## clean TiN(100), reaction C4H7O* + H2O → butanal + OH* at a full inhibitor layer of butanal (bound by butanal → C4H7O* + ½ H2; 5.6 per nm²), 1.78 nm² supercell
rev-vdW-DF2//r²SCAN+rVV10 results
remark: r2SCAN+rVV10 missed its lab check on layers' densities and losses; includes a rearrangement of the surface
activation barrier from the adsorbed state: 0.69 eV

## a-HfO2 slab with 6.7 surface OH per nm², reaction InCp → In* + C5H5* (InCp = (cyclopentadienyl)indium), 1.19 nm² supercell
ωB97M-V//r²SCAN+rVV10 results
remark: r2SCAN+rVV10 missed its lab check on barriers; one patch of a glass that a learned potential made
activation barrier from the adsorbed state: 0.72 eV
TS energy relative to separated reactants: -0.23 eV